Relaxed structures from a DFT study of the reaction N-H* + Ge(OMe)4 → N-Ge(OMe)3* + MeOH (first ligand exchange) on β-Si3N4(0001) with 6.0 NH2 and 6.0 NH per nm²

They can include metastable forms, forms that only their symmetry keeps from distorting, and reference structures, such as a clean host or a free molecule. Many lattices were held, and may come from another functional. Learned potentials proposed many of the starting structures, and made any amorphous part.

A slab (3 C, 1 Ge, 53 H, 69 N, 3 O and 45 Si atoms), relaxed in r2SCAN+rVV10 with the first 60 atoms held:
174
Lattice="13.1581 0 0 -6.5791 11.3953 0 0 0 27.5" pbc="T T F"
H 10.907 0.976 6
H 6.859 1.361 6
H 1.971 1.461 6
H 4.328 4.775 6
H 0.28 5.159 6
H 8.55 5.26 6
H -2.251 8.573 6
H 6.859 8.958 6
H 1.971 9.058 6
H 4.546 1.866 6.36
H -0.657 2.727 6.36
H 9.269 3.005 6.359
H -2.033 5.664 6.36
H 5.922 6.525 6.36
H 2.689 6.803 6.359
H 4.546 9.463 6.36
H -0.657 10.323 6.36
H -3.89 10.602 6.359
N 8.772 0 7.197
Si 10.487 0.212 7.197
Si 7.731 1.379 7.197
Si 1.52 2.207 7.197
N -0.203 2.392 7.197
N 4.609 2.426 7.197
N 8.752 2.779 7.197
N 2.193 3.798 7.197
Si 3.908 4.011 7.197
Si 1.152 5.177 7.197
Si 8.099 6.006 7.197
N -1.97 6.225 7.197
N 6.376 6.191 7.197
N 2.173 6.577 7.197
N -4.386 7.597 7.197
Si -2.672 7.809 7.197
Si 7.731 8.975 7.197
Si 1.52 9.804 7.197
N -0.203 9.989 7.197
N 4.609 10.023 7.197
N -4.406 10.375 7.197
N 4.386 0 8.649
N 10.985 1.02 8.649
N 1.97 1.372 8.649
N 6.783 1.406 8.649
Si 5.059 1.591 8.649
Si -1.152 2.42 8.649
Si 9.251 3.586 8.649
N -2.193 3.799 8.649
N 4.406 4.818 8.649
N 0.203 5.205 8.649
N 8.549 5.171 8.649
Si -1.52 5.389 8.649
Si 5.427 6.218 8.649
Si 2.672 7.384 8.649
N 4.386 7.597 8.649
N -2.173 8.617 8.649
N 1.97 8.969 8.649
N 6.782 9.003 8.649
Si 5.059 9.188 8.649
Si -1.152 10.017 8.649
Si -3.908 11.183 8.649
Si 10.492 0.201 10.101
Si 7.738 1.391 10.102
Si 1.506 2.208 10.101
N -0.219 2.394 10.094
N 4.617 2.412 10.095
N 8.761 2.792 10.094
N 2.193 3.799 10.132
Si 3.914 3.997 10.1
Si 1.158 5.188 10.101
Si 8.086 6.007 10.101
N -1.96 6.213 10.094
N 6.361 6.189 10.094
N 2.183 6.588 10.094
N -4.386 7.597 10.128
Si -2.665 7.798 10.102
Si 7.739 8.987 10.1
Si 1.505 9.805 10.097
N -0.219 9.987 10.095
N 4.615 10.01 10.093
N -4.4 10.39 10.094
N 2.192 11.394 10.129
N 1.955 8.968 11.55
N 4.385 -0.001 11.648
N 10.988 1.006 11.551
N 1.953 1.377 11.555
N 6.794 1.421 11.555
Si 5.076 1.584 11.557
Si -1.164 2.41 11.556
Si 9.248 3.603 11.555
N -2.191 3.802 11.648
N 4.41 4.801 11.556
N 0.218 5.225 11.557
N 8.533 5.176 11.553
Si -1.504 5.391 11.558
Si 5.42 6.205 11.555
Si 2.673 7.397 11.551
N 4.389 7.596 11.649
N -2.173 8.602 11.555
N 6.793 9.015 11.552
Si 5.076 9.186 11.554
Si -1.165 10.004 11.558
Si -3.913 11.198 11.556
N -0.158 2.417 12.937
N 4.568 2.449 12.941
N 8.753 2.729 12.935
N 6.422 6.216 12.939
N -2.011 6.26 12.94
N 2.193 6.518 12.947
N -0.157 10.005 12.936
N 4.563 10.057 12.931
N -4.411 10.326 12.938
Si 10.476 0.236 13.018
Si 7.719 1.37 13.021
Si 1.535 2.207 13.018
Si 3.9 4.017 13.014
Si 1.145 5.158 13.018
Si 8.119 6.007 13.017
Si -2.682 7.832 13.024
Si 7.722 8.96 13.014
Si 1.535 9.823 12.994
N 8.769 0.005 13.163
N 2.195 3.797 13.181
N 8.768 7.598 13.174
H 4.157 1.815 13.628
H 9.51 2.676 13.619
H -0.507 3.081 13.628
H -2.428 5.627 13.625
H 2.994 6.392 13.574
H 6.09 6.907 13.614
H 4.18 9.428 13.635
H -3.646 10.265 13.613
H -0.511 10.633 13.658
H 1.912 7.943 14.284
N 10.889 1.128 14.431
N 6.745 1.297 14.442
N 2.099 1.377 14.426
N 4.338 4.929 14.421
N 0.145 5.095 14.425
N 8.684 5.177 14.422
N -2.288 8.737 14.436
N 2.082 8.949 14.399
N 6.716 8.891 14.421
H 1.791 0.421 14.548
H 5.321 5.143 14.531
H 11.865 1.316 14.61
H 6.088 2.048 14.601
H 8.383 4.221 14.557
H -0.518 5.846 14.563
H 6.068 9.654 14.565
H -1.334 8.958 14.69
H 10.395 0.79 15.251
H 7.271 1.069 15.278
H 2.013 1.908 15.283
H 3.943 4.565 15.279
H 0.64 4.871 15.278
H 8.632 5.712 15.279
H -2.809 8.451 15.256
H 7.209 8.663 15.275
Ge 1.735 9.526 16.056
H 2.722 6.701 16.165
O -0.025 9.705 16.213
O 2.442 11.095 16.483
H 1.103 6.775 16.914
C 2.163 7.03 17.051
H -1.634 10.617 17.062
O 2.342 8.42 17.3
C -0.576 10.453 17.286
H 6.488 0.036 17.391
C 3.125 11.223 17.731
H 10.008 0.874 17.822
H 4.014 10.585 17.767
H 2.542 6.488 17.921
H -0.493 9.913 18.238
H 2.481 10.965 18.578
